Crystal	Symmetry	Theory	Remark	Result
Mo2Ba4LiN7	P2/c	r2SCAN	-	mean Bader charge (Li) 0.88 e; mean Bader charge (Ba) 1.45 e; mean Bader charge (Mo) 2.09 e; mean Bader charge (N) -1.55 e
RbPuIrO6	C2/m	r2SCAN+U	-	sizes of spin moments (with spin-orbit coupling, Ir) 0.63 μB; net spin moment (with spin-orbit coupling) 0.78 μB per formula unit
Ni6WTa	Pmm2	r2SCAN	-	reflectance (450 nm) 59 %; reflectance (550 nm) 59 %; reflectance (633 nm) 59 %; reflectance (650 nm) 59 %
silver lanthanum tungstate	C2/m	r2SCAN	-	electron density of states mass 3.3 m_e; effective density of conduction states at 300 K 1.5e+20 per cm³; distance to the next conduction band 0.31 eV; hole mass 4.2 m_e; hole density of states mass 8.1 m_e; effective density of valence states at 300 K 5.8e+20 per cm³
Rh6YSi4	P-6m2	r2SCAN	-	field gradient Vzz (Y) -4.78 ×10²¹ V/m²; field gradient's asymmetry (Y) 0.00
Ni2YbH6	P6/mmm	r2SCAN	-	volume 7.5 Å³ per atom
C12H13Br2OP	Cc	r2SCAN+rVV10	-	electron mass (at 8° from the normal to the ab plane) 4.7 m_e; electron mass (at 8° from a) 7.0 m_e; electron mass (along b) 10 m_e
WCs6P4	P63mc	r2SCAN+rVV10	-	electrons per atom (filled shells, Cs 5p) 5.9; band centre from the valence band top (filled shells, Cs 5p) -9.79 eV; electrons per atom (filled shells, W 5d) 4.8; electrons per atom (filled shells, P 3p) 4.3; band centre from the valence band top (filled shells, P 3p) -1.57 eV
Y5Ga2Bi2	Cmce	r2SCAN+rVV10	-	mean Bader charge (Y) 1.55 e; mean Bader charge (Ga) -2.07 e; mean Bader charge (Bi) -1.81 e
Al3InSr2	Cm	r2SCAN	-	plasma frequency 2.48 eV; rms Fermi velocity 5.63 ×10⁵ m/s; resistivity times mean free path 49.1 ×10⁻¹⁶ Ω m²; lowest plasma frequency 1.93 eV; highest plasma frequency 3.09 eV; resistivity times mean free path along best axis 34.1 ×10⁻¹⁶ Ω m²
C16H15BrN2O2	Cc	r2SCAN+rVV10	-	mean Bader basin volume (C) 9.0 Å³; mean Bader basin volume (H) 6.2 Å³; mean Bader basin volume (O) 17.5 Å³; mean Bader basin volume (N) 13.5 Å³; mean Bader basin volume (Br) 35.6 Å³
DyNiBi	F-43m	HSE06	4f levels left out	computed least direct gap 1.17 eV